Simulation summary

compound  case  method  remark  result
non-crystalline In2O3  In atom (bonded to 6 O; 2.92 Å from the defect) at interstitial H (charge -1; as H on metal; nearest metals In at 1.9 Å, In at 2.0 Å, In at 2.9 Å, In at 3.0 Å and In at 3.2 Å)  DFT-r2SCAN  such values missed their lab check, which had only other elements; a learned potential made the glass; usually not the lowest form at this charge; the sign means little, as η is near 1  ¹¹⁵In quadrupolar coupling constant C_Q 158 MHz; EFG tensor asymmetry 0.98
a-In–Ga–Zn–O with cation ratio In:Ga:Zn = 4:2:3  In atom (bonded to 5 O at 2.06 to 2.23 Å), pristine structure from quench run 6  HSE06 on r2SCAN geometries  such values missed their lab check, which had only other elements; a learned potential made the glass; the sign means little, as η is near 1  ¹¹⁵In quadrupolar coupling constant C_Q -150 MHz
a-In–Ga–Zn–O with cation ratio In:Ga:Zn = 5:1:3  In atom (bonded to 5 O; 3.57 Å from the defect) at an O vacancy (charge 0; the missing O was bonded to 3 In and 1 Zn; nearest metals In at 1.7 Å, In at 1.8 Å, In at 2.7 Å, Zn at 2.7 Å and In at 3.6 Å)  LAK on r2SCAN geometries  such values missed their lab check, which had only other elements; a learned potential made the glass  ¹¹⁵In quadrupolar coupling constant C_Q -285 MHz
melt-quenched amorphous InGaZnO4 (quench rate 270 K/ps)  In atom (bonded to 6 O; to 5 O without the defect; 3.25 Å from the defect) at interstitial H (charge +1; as a hydroxyl; nearest metals Ga at 2.4 Å, Zn at 2.4 Å, Zn at 2.6 Å, Zn at 2.9 Å and Zn at 3.2 Å)  HSE06 on r2SCAN geometries  such values missed their lab check, which had only other elements; a learned potential made the glass  ¹¹⁵In quadrupolar coupling constant C_Q 164 MHz
a-In–Ga–Zn–O with cation ratio In:Ga:Zn = 10:1:1  In atom (bonded to 5 O; 3.57 Å from the defect) at interstitial H (charge -1; as a hydroxyl; nearest metals In at 2.6 Å, Zn at 2.6 Å, In at 2.7 Å, In at 2.8 Å and Zn at 2.9 Å)  HSE06 on r2SCAN geometries  such values missed their lab check, which had only other elements; a learned potential made the glass; it may ionize in a larger cell; metals trap two of the electrons, and in HSE06 such forms are almost never as stable as charge +1  ¹¹⁵In quadrupolar coupling constant C_Q -281 MHz
a-In–Ga–Zn–O with cation ratio In:Ga:Zn = 4:1:1  In atom (bonded to 5 O at 2.07 to 2.25 Å), pristine structure from quench run 1  LAK on r2SCAN geometries  such values missed their lab check, which had only other elements; a learned potential made the glass  ¹¹⁵In quadrupolar coupling constant C_Q -215 MHz
amorphous In-Ga-Zn oxide (In:Ga:Zn = 3:1:1)  In atom (bonded to 6 O at 2.06 to 2.60 Å), defect-free, quenched sample 3  r2SCAN with semicore states  such values missed their lab check, which had only other elements; a learned potential made the glass  ¹¹⁵In quadrupolar coupling constant C_Q 241 MHz
non-crystalline In-Ga oxide of metal composition In:Ga = 3:1  In atom (bonded to 5 O; to 6 O without the defect; 3.63 Å from the defect) at interstitial H (charge -1; as H on metal; nearest metals In at 1.8 Å, In at 2.0 Å, Ga at 3.3 Å, Ga at 3.4 Å and Ga at 3.5 Å)  DFT-r2SCAN  such values missed their lab check, which had only other elements; a learned potential made the glass; usually not the lowest form at this charge; includes a lasting rearrangement of the glass  ¹¹⁵In quadrupolar coupling constant C_Q -265 MHz; EFG tensor asymmetry 0.79
a-In–Ga–Zn–O with cation ratio In:Ga:Zn = 2:1:2  In atom (bonded to 5 O; 2.68 Å from the defect) at interstitial H (charge -1; as a hydroxyl; nearest metals Zn at 2.6 Å, In at 2.7 Å, In at 2.7 Å, Zn at 2.9 Å and In at 2.9 Å)  DFT-r2SCAN  such values missed their lab check, which had only other elements; a learned potential made the glass; it may ionize in a larger cell; metals trap two of the electrons, and in HSE06 such forms are almost never as stable as charge +1  ¹¹⁵In quadrupolar coupling constant C_Q 269 MHz; EFG tensor asymmetry 0.33
a-In–Ga–Zn–O with cation ratio In:Ga:Zn = 2:1:1  In atom (bonded to 5 O; 2.78 Å from the defect) at an O vacancy (charge +2; the missing O was bonded to 3 In and 1 Zn; nearest metals In at 2.1 Å, In at 2.4 Å, Zn at 2.5 Å, In at 2.8 Å and Zn at 3.1 Å)  DFT-r2SCAN  such values missed their lab check, which had only other elements; a learned potential made the glass; includes a lasting rearrangement of the glass  ¹¹⁵In quadrupolar coupling constant C_Q 233 MHz; EFG tensor asymmetry 0.89
a-In–Ga–Zn–O with cation ratio In:Ga:Zn = 5:1:6  In atom (bonded to 6 O at 2.18 to 2.24 Å), pristine structure from quench run 2  r2SCAN with semicore states  such values missed their lab check, which had only other elements; a learned potential made the glass  ¹¹⁵In quadrupolar coupling constant C_Q 136 MHz
a-In–Ga–Zn–O with cation ratio In:Ga:Zn = 2:2:1  In atom (bonded to 5 O; 3.01 Å from the defect) at interstitial H (charge -1; as a hydroxyl; nearest metals Zn at 2.5 Å, In at 2.6 Å, In at 2.6 Å, Zn at 2.9 Å and Ga at 3.0 Å)  DFT-r2SCAN  such values missed their lab check, which had only other elements; a learned potential made the glass; metals trap two of the electrons, and in HSE06 such forms are almost never as stable as charge +1; includes a lasting rearrangement of the glass  ¹¹⁵In quadrupolar coupling constant C_Q -152 MHz; EFG tensor asymmetry 0.84
a-In–Ga–Zn–O with cation ratio In:Ga:Zn = 3:2:1  In atom (bonded to 5 O; 3.79 Å from the defect) at an O vacancy (charge 0; the missing O was bonded to 2 In and 1 Ga; nearest metals In at 1.8 Å, In at 2.3 Å, Ga at 2.6 Å, Ga at 3.0 Å and Ga at 3.3 Å)  LAK on r2SCAN geometries  such values missed their lab check, which had only other elements; a learned potential made the glass; it may ionize in a larger cell  ¹¹⁵In quadrupolar coupling constant C_Q -159 MHz
amorphous In-Ga oxide (In:Ga = 1:1)  In atom (bonded to 5 O; 2.97 Å from the defect) at interstitial H (charge +1; as a hydroxyl; nearest metals Ga at 2.4 Å, In at 2.6 Å, Ga at 2.9 Å, In at 3.0 Å and In at 3.2 Å)  HSE06 on r2SCAN geometries  such values missed their lab check, which had only other elements; a learned potential made the glass  ¹¹⁵In quadrupolar coupling constant C_Q 254 MHz
non-crystalline In-Zn oxide of metal composition In:Zn = 2:1  In atom (bonded to 5 O; 3.94 Å from the defect) at an O vacancy (charge +2; the missing O was bonded to 1 In and 3 Zn; nearest metals Zn at 2.0 Å, Zn at 2.0 Å, Zn at 2.3 Å, In at 2.7 Å and In at 3.3 Å)  LAK on r2SCAN geometries  such values missed their lab check, which had only other elements; a learned potential made the glass  ¹¹⁵In quadrupolar coupling constant C_Q -267 MHz
non-crystalline In-Zn oxide of metal composition In:Zn = 1:5  In atom (with a share of the trapped electrons; neighbours O at 2.13, 2.14, 2.17 and 2.20 Å; nearest metal Zn at 2.68 Å; 2.29 Å from the defect) at an O vacancy (charge 0; the missing O was bonded to 1 In and 4 Zn; nearest metals Zn at 1.7 Å, Zn at 1.7 Å, In at 2.3 Å, Zn at 2.3 Å and Zn at 2.4 Å)  LAK on r2SCAN geometries  such values missed their lab check, which had only other elements; a learned potential made the glass; it may ionize in a larger cell  ¹¹⁵In quadrupolar coupling constant C_Q 128 MHz; EFG tensor asymmetry 0.86